First-principles data

tetragonal InScS3 (I41/amd)
functional: DFT-r2SCAN
magnetization M: 0.00 μB per atom

tetragonal SnGa4Sb2Te (I-42m)
functional: DFT-HSE06
magnetization M: 0.00 μB per atom